Calculated properties

Calculations on hexagonal WC (101̄0) deposited on tetragonal BaTiO₃ (100) with r2SCAN+rVV10 yield a shortest distance across of 2.07 Å and an interface dipole of 0.185 eV. With r2SCAN+rVV10, we obtain for hexagonal Nb₃Te₄ (101̄0) deposited on orthorhombic GdAlO₃ (001) a shortest distance across of 1.97 Å and an interface dipole of -0.140 eV. Calculations on tetragonal HgCdTe₂ (100) [zincblende (110)] deposited on trigonal BiPO₄ (101̄0) with r2SCAN+rVV10 yield a shortest distance across of 2.16 Å. Calculations on body-centered cubic Ta (110) deposited on cubic ZnSe (110) with r2SCAN+rVV10 yield a shortest distance across of 2.62 Å and an interface dipole of 0.793 eV. With r2SCAN+rVV10, we obtain for cubic ScS (100) deposited on cubic GaSb (110) a shortest distance across of 2.77 Å and an interface dipole of -1.94 eV. Calculations on cubic SrO (100) deposited on tetragonal Si₃Ge (110) [diamond structure (100)] with r2SCAN+rVV10 yield a shortest distance across of 1.70 Å and an interface dipole of -2.71 eV. With r2SCAN+rVV10, we obtain for face-centered cubic Al (100) deposited on cubic CsPbCl₃ (100) a shortest distance across of 2.55 Å and an interface dipole of 0.165 eV. Calculations on cubic Ir (100) deposited on tetragonal AlInAs₂ (100) [zincblende (110)], fit 3 with r2SCAN+rVV10 yield a shortest distance across of 2.41 Å and an interface dipole of 0.602 eV. Calculations on cubic ScPt (110) deposited on cubic BeSe (110) with r2SCAN+rVV10 yield a shortest distance across of 2.37 Å and an interface dipole of -0.382 eV. With r2SCAN+rVV10, we obtain for body-centered cubic Nb (110) deposited on monoclinic CaTiSiO₅ (100) a shortest distance across of 2.16 Å and an interface dipole of 0.846 eV. With r2SCAN+rVV10, we obtain for cubic MgAg (110) deposited on t-ZrO₂ (001), fit 2 a shortest distance across of 2.03 Å and an interface dipole of 0.344 eV. Calculations on face-centered cubic Pt (111) deposited on hexagonal GaS (0001) with r2SCAN+rVV10 yield a shortest distance across of 2.46 Å and an interface dipole of 1.14 eV. With r2SCAN+rVV10, we obtain for orthorhombic Ir₂Si (001) deposited on orthorhombic In₄Se₃ (100), fit 2 a shortest distance across of 2.56 Å and an interface dipole of 0.618 eV. With r2SCAN+rVV10, we obtain for hexagonal Zr (101̄0) deposited on matlockite-type BaHBr (001) a shortest distance across of 2.75 Å and an interface dipole of 0.683 eV. Calculations on Pm-3m HoMg(111) on P63/mmc MoTe2(0001) with r2SCAN+rVV10 yield a shortest distance across of 2.95 Å and an interface dipole of -1.45 eV. Calculations on I41/amd WB(001) on Ia-3 La2O3(110) with r2SCAN+rVV10 yield a shortest distance across of 1.90 Å and an interface dipole of 2.51 eV.